Calculated properties

Crystal & Symmetry & System & Functional & Remark & Defect formation energy [eV] \\
\hline
monoclinic Ge$_5$Se$_6$ & #12 & Va$_{Ge}^{×}$ (site 1 of 3), 33-atom cell, Ge-rich & r2SCAN & doubtful: it includes the strain energy of another functional's geometry & 0.53 \\